DFT results

1. TaVIr2 in P4/mmm: DFT (r2SCAN) average Bader charge of Ta 1.25 e, average Bader charge of V 1.26 e, average Bader charge of Ir -1.25 e